Calculated properties

r²SCAN predicts that H_i in amorphous InGaZnO4 with a low mass density of 5.24 g/cm³ (mean over O sites whose first shell is 1 Ga + 2 Zn) (remark: a learned potential made the glass; not checked against measurements) has an energy offset from the mean O site, q = +1 of -0.18 eV.